Calculated properties

* BaPd (P63/mmc), interstitial H: r²SCAN (remark: in a cell of 24 atoms) binding energy Eb of one inserted H atom 0.45 eV, partial atomic volume of a single added H atom -28.7 Å³
* LiPrSiO4 (No. 82), H_i defect: r²SCAN (remark: 4f moments left out) binding energy Eb of one inserted H atom -2.53 eV, partial atomic volume of a single added H atom 2.6 Å³, change in the cell's net magnetic moment due to a single hydrogen interstitial 1 Bohr magnetons
* Ta5C4N (No. 166), H_i defect: r²SCAN binding energy Eb of one inserted H atom -1.72 eV, partial atomic volume of a single added H atom 2.8 Å³, change in the cell's net magnetic moment due to a single hydrogen interstitial 0.00 Bohr magnetons
* Sc2Zr6N7 (No. 225), H_i defect: r²SCAN binding energy Eb of one inserted H atom 0.51 eV, partial atomic volume of a single added H atom -0.4 Å³, change in the cell's net magnetic moment due to a single hydrogen interstitial 0.00 Bohr magnetons